{"formula": "methylated amorphous SiO2 with 2.8 Si-CH3/nm² and 1.4 OH/nm² (model of SiOCH)", "case": "reaction O-H* + Ru(EtCp)(NC4H4) → O-Ru(EtCp)* + pyrrole (Ru(EtCp)(NC4H4) = (ethylcyclopentadienyl)(pyrrolyl)ruthenium) at a full inhibitor layer of acetic acid (bound by AcOH + OH* → C2H3O2* + H2O; 0.7 per nm²), A = 1.45 nm², P = 10 Pa", "xc": "transition-state theory on HSE06-D3(BJ)//r2SCAN+rVV10", "remark": "not checked against measurements; no saddle was found; one patch of a glass that a learned potential made; the products lie above the transition state; the slab may have a lower form; with estimated vibrations", "log10 of the net rate per site in s⁻¹, ignoring competing reactions (150 °C)": -13.3, "log10 of the net rate per site in s⁻¹, ignoring competing reactions (250 °C)": -10.2, "log10 of the net rate per site in s⁻¹, ignoring competing reactions (350 °C)": -8.0}